Calculated properties

Task: estimate the DFT-PBE result for BiSbSe2Te in R3m.
Answer: effective mass of electrons 0.12 m₀

Q: What does DFT-PBE give for SrCaCu$_2$Se$_4$ in P4/mmm (-0.75% biaxial strain in the (100) plane)?
A: The c lattice constant is 8.100 Å, the mass density is 4.895 g/cm3, the average nearest-neighbor distance ⟨d$_{NN}$⟩ is 2.634 Å, the distance from calcium to the closest atom in its first coordination shell is 3.104 Å, the longest Ca–X distance (X = first-shell neighbor) is 3.133 Å and the perpendicular strain ε$_⊥$ along the (100) normal is 0.410 %.

Q: What does DFT-PBEsol give for Hg2ZnTe3 in Imm2?
A: The average volume per atom is 33 Å³ per atom.

Q: What does PET-OMat-S (machine-learned potential) give for Hg$_2$ZnSe$_3$ in C2?
A: The bulk modulus B is 14 GPa.

Task: estimate the SCAN result for ordered Sn$_{0.875}$Si$_{0.125}$ in P3m1 (+1.5% biaxial strain in the (0001) plane, other dimensions held).
Answer: strain energy per atom 4.932 meV/atom and ⟨σ$_∥$⟩ (tension positive) 1.544 GPa

Q: What does DFT (r2SCAN) give for ordered NiSi$_{0.25}$Ge$_{0.75}$ in Pm?
A: The mean density of states in a window of roughly ±0.2 eV centred on E$_F$ is 0.293 states/eV per atom.

Q: What does DFT-PBEsol give for K$_4$TeO$_5$ in P-1?
A: The average volume per atom is 17 Å³ per atom.

Q: What does PET-OMat-S+D3(BJ) (machine-learned potential) give for InNbC$_2$ in P6$_3$mc?
A: The shear modulus (VRH average) is 39.72 GPa, the VRH Young's modulus is 109.1 GPa, the C$_{11}$ is 227.3 GPa, the C$_{12}$ is 141.5 GPa, the C$_{13}$ is 87.37 GPa and the C$_{33}$ is 212.1 GPa.